formula; case; functional; remark; chlorine–boron bond length [angstrom]; vertical position with respect to the top non-H surface atom prior to adsorption [angstrom]
amorphous SiO₂ terminated with 2.1 OSiMe3 and 2.1 OH per nm²; "Cl atom (in BCl2; bonded to B; one of 2 alike) of reacted BCl3 (split into CH3BCl2 (with CH3 from the slab, with no bond to the surface) and Cl (on Si)), coverage 0.69 per nm²"; r²SCAN+rVV10; "one small patch, and a learned potential made the glass; the surface is metastable, as it has a lower form; other products may be lower"; 1.76; -1.8
bare Cu(111) slab; "Cl atom (in BCl2; bonded to B) of the adsorbed product of the step BCl3 → BCl2* + Cl*, coverage 1.14 per nm²"; r²SCAN+rVV10; the product may have lower forms; 1.82; 2.6